Computed values

Compound; Space group; System; Method; Result; lab value
hexagonal LuCuO2; P6_3/mmc, No. 194; (11-20) surface plane; DFT-r2SCAN; surface energy γ 1.19 J/m²; -
orthorhombic AgCd3; Pmmn, No. 59; (201) surface plane; DFT-r2SCAN; E_vac − EF 4.13 eV; -
Mn2AsTe; P-6m2; double counting: fixed, bands: r2scan, kelvin: 600; r2SCAN+DMFT at 600 K with a fixed double counting, paramagnetic, with an assumed rate for phonons; "electrical resistivity at 600 K from dynamical mean-field theory 207 μΩ cm; paramagnetic DMFT Seebeck coefficient at 600 K 2 μV K⁻¹"; -
cubic HfZn5; F-43m, No. 216; -; DFT-r2SCAN; total magnetic moment per atom 0.00 μB per atom; -
monoclinic La3Al2I4; P2_1/m, No. 11; -; r2SCAN, from the optical spectrum; plasma frequency of the conduction electrons 1.59 eV; -
orthorhombic NbPtGe; Pnma, No. 62; (210) surface plane; DFT-r2SCAN; E_vac − EF 4.68 eV; -
BiMnTiO5; Pbam; -; r2SCAN+U; cell volume per atom 12.3 Å³ per atom; -
Sc7Ni2Ga; Cmc21; -; DFT-r2SCAN; "density 4.02 g/cm3; energy relative to the most stable decomposition products 78 meV atom⁻¹; cohesive energy 4.35 eV/atom; N(EF) 0.97 per eV per atom"; -
orthorhombic SrV3O9; C222_1, No. 20; -; DFT-r2SCAN; cell volume per atom 17.0 Å³ per atom; -
C11b niobium disilicide; I4/mmm, No. 139; -; DFT-r2SCAN; "density 5.64 g/cm3; N(EF) 0.284 per eV per atom"; NbSi2 (hexagonal, P6222): density = 5.7 g/cm³ (298 K)
Hf3AlB8; P6/mmm; -; DFT-r2SCAN; cell volume per atom 9.6 Å³ per atom; -
TiMoC2; P63/mmc; spin-orbit: if heavy; DFT-r2SCAN; 300 K resistivity of 8-nm-wide square nanowires from r2SCAN, corrected for spin-orbit interaction where applicable 81.7 μΩ cm; -